First-principles data

Au2 Nb3 Ti3 (R32) by PET-MAD-S 1.6 (machine-learned potential) => shear modulus (Hill average) 64.27 GPa, Young's modulus (Hill average) 169.7 GPa, elastic constant C11 244.4 GPa, elastic constant C12 109.1 GPa, elastic constant C13 125.6 GPa, elastic constant C33 208.7 GPa
Ce1 O4 Sn1 (P4/mmm), -1.5% equibiaxial strain in (001) by HISS => calculated smallest direct gap 3.481 eV, energy relative to the unstrained cell 8.876 meV/atom, mean in-plane stress, positive in tension -8.391 GPa
Rb1 Sc1 Se2 (R-3m) by PBEsol => elastic Debye temperature 268.6 K
Nb1 S6 Ta5 (P-31m) by HSE06 => volume 15.1 Å³/atom
AgGaSe2O8 (C2/m), -3% biaxial strain in the (001) plane by r2SCAN+D3(BJ)-ATM (remark: without LO-TO splitting) => highest zone-center phonon 970 cm-1
HfNi2Si2 (I4/mmm) by r2SCAN => formation energy -0.77 eV/atom
F6 Ra1 Sn1 (R-3) by PET-MAD-S 1.6 (machine-learned potential) => volume 15.4 Å³/atom
Ge1 Hf2 Si1 (Pmn2_1) by PBEsol => volume 17.2 Å³/atom
O6 Pb1 Sn1 Sr2 (P2_1/c) by PBEsol => static dielectric constant 19.6
Li1 Sb3 Si2 (Imm2) by HSE06 (remark: without LO-TO splitting) => highest zone-center phonon 403 cm-1
La5YAu4In2 (I4mm) by r2SCAN+SOC => formation energy -0.79 eV/atom
Cd2 Mg2 S1 Se3 (P3m1), -1% equibiaxial strain in (11-20) by PBEsol => lowest optical phonon at the zone centre (negative if imaginary) 29.68 cm⁻¹
Ba1 F6 V1 (R-3m) by optB86b-vdW (remark: doubtful: it includes the strain energy of another functional's geometry) => formation energy -3.45 eV/atom
BeZnSeTe (R3m), +4.5% uniaxial strain along [1-100], other dimensions held by PBEsol => calculated band gap 1.12 eV
Nb1 O1 (R-3m) by rev-vdW-DF2 => density of states within about 0.2 eV of the Fermi level 0.459 states/eV per atom, mean Fermi velocity 7.320 10⁵ m/s
Hf1 O8 Sn3 (Cmmm) by PET-OMAD-S (machine-learned potential) => mean lattice thermal conductivity at 300 K 23.42 W/(m K), mean lattice thermal conductivity at 300 K with a single isotope of each element 24.08 W/(m K)